Computed values

tetragonal Ag2Au4La in I4/mmm; GGA-PBEsol (remark: without LO-TO splitting); maximum zone-center phonon frequency (no LO-TO splitting) 216 cm-1
rhombohedral copper aluminium disulphide (CuAlS2) in R-3m; DSH; calculated bandgap 3.02 eV [observed: CuAlS2 (chalcopyrite, I-42d): band gap 3.49 eV (300 K, direct, electroreflectance)]
tetragonal Ag4S4Ti in I-42m; PBE0+SOC; calculated bandgap 2.97 eV
monoclinic ordered BaYAgSTe1.5Se0.5 in Cm; GGA-PBEsol (remark: doubtful); average high-frequency dielectric constant 8.613; polarization-averaged long-wavelength refractive index 2.935
tetragonal ordered ZnSe0.2Te0.8 in I-4m2; r²SCAN; formation energy from the elements -0.61 eV/atom
CdTaN2 in P4/mmm; AM05+SOC; average DOS within approximately ±0.2 eV of the Fermi level 0.258 states/eV per atom; ⟨vF⟩ 6.607 10⁵ m/s
chalcopyrite copper thiogallate in I-42d, (001) in-plane biaxial strain of +0.75%; HSE06; cell parameter a 5.406 angstrom; c lattice constant 10.44 angstrom; density 4.296 g/cm^3; nearest-neighbor distance averaged over all atoms 2.305 angstrom; shortest center-to-vertex distance in the S coordination polyhedron 2.296 angstrom; maximum first-shell bond length around sulfur 2.334 angstrom [observed: unstrained CuGaS2 (I-42d): a = 5.36 Å (298 K); unstrained CuGaS2 (gallite, I-42d): density 4.4 g/cm³]
zinc-blende LiI in F-43m; GGA-PBEsol; calculated bandgap 4.31 eV [observed: LiI (Fm-3m): band gap 5.9 eV]
Pd2AgGa in P4/mmm; HSE06 (remark: doubtful: it includes the strain energy of another functional's geometry); formation energy from the elements -0.59 eV/atom
2H-tantalum disulphide, [11-20] axis strained uniaxially by +1.5%; LDA (VWN); average DOS within approximately ±0.2 eV of the Fermi level 0.807 states/eV per atom
monoclinic Mo3Ru in P2/m; r²SCAN+SOC; average DOS within approximately ±0.2 eV of the Fermi level 0.922 states/eV per atom; ⟨vF⟩ 4.477 10⁵ m/s
monoclinic BiCoK3MgO6 in C2; GGA-PBEsol; volume per atom 13.5 Å³ per atom
tetragonal AgRbSi2 in P4/mmm; SevenNet-0 (machine-learned potential) (remark: doubtful: it relaxed to a cell whose proportions differ from the given one's by over 8%); C11 10.70 GPa; C12 13.74 GPa; C13 6.82 GPa; C33 198.1 GPa; C44 -4.63 GPa
tetragonal Co2Si3W in P-4m2; HISS+SOC; electron band mass 0.58 m_e
CuGa3P2Te2 in P-4m2, on the lattice of CuIn3P2Te2; PET-MAD-S 1.6 (machine-learned potential) (remark: without LO-TO splitting); maximum zone-center phonon frequency (no LO-TO splitting) 299 cm-1
cubic MoTaW2 in Fm-3m, at the lattice parameters of TaNbW2; r²SCAN; ρ(300 K) 5.7 μΩ cm
orthorhombic Hf2SnTa in Ama2; GGA-PBEsol; formation energy from the elements -0.16 eV/atom
trigonal Br3K2Rb in P-3m1; r²SCAN; formation energy from the elements -2.08 eV/atom
trigonal F6KLiZr in P312; HSE06; calculated bandgap 9.44 eV
trigonal HfPtSSe3 in P3m1; RPA@r²SCAN; formation energy from the elements -1.03 eV/atom
monoclinic BeHgMg2Te6Zn2 in C2; r²SCAN; shortest center-to-vertex distance in the Te coordination polyhedron 2.476 angstrom; maximum first-shell bond length around tellurium 2.842 angstrom
monoclinic ordered Ba0.25Ca0.75ZnGe in C2/m; GGA-PBEsol; polycrystalline P-wave velocity 4.487 km s⁻¹; shear sound speed (polycrystalline) 2.704 km s⁻¹; θD from the mean sound velocity 315.5 K
tetragonal CsHgNaS2 in I-4m2; PET-OMat-S (machine-learned potential); formation energy from the elements -0.80 eV/atom
rhombohedral ordered CdS0.4Se0.4Te0.2 in R3m; r²SCAN (remark: doubtful); lattice thermal conductivity parallel to c (300 K) 3.195 W/m-K
tetragonal BaMgSe4Zr in P4/nbm; DSH; calculated smallest direct gap 4.083 eV
tetragonal ordered LiGa0.5Al0.5Se2 in I-42m; GGA-PBEsol (remark: without LO-TO splitting); maximum zone-center phonon frequency (no LO-TO splitting) 398 cm-1
rhombohedral Ge2MgO6Sn in R3; r²SCAN+rVV10 (remark: without LO-TO splitting); maximum zone-center phonon frequency (no LO-TO splitting) 682 cm-1
tetragonal NaRbSe in P4/nmm; GGA-PBEsol; electron band mass 0.23 m_e
orthorhombic calcium magnesium dioxide (CaMgO2) in Pmmn, (001) in-plane biaxial strain of +0.8%; r²SCAN; cell parameter a 3.173 angstrom; lattice parameter b 4.635 angstrom; c lattice constant 6.373 angstrom; density 3.415 g/cm^3; nearest-neighbor distance averaged over all atoms 2.181 angstrom; shortest center-to-vertex distance in the Ca coordination polyhedron 2.309 angstrom
hexagonal C2Hf4InMg in P-6m2; SevenNet-0 (machine-learned potential) (remark: without LO-TO splitting); maximum zone-center phonon frequency (no LO-TO splitting) 495 cm-1
trigonal yttrium oxyselenide (Y2O2Se) in P-3m1; GGA-PBEsol; formation energy from the elements -3.19 eV/atom
ScPdCu4 in F-43m; SCAN+rVV10; volume per atom 13.1 Å³ per atom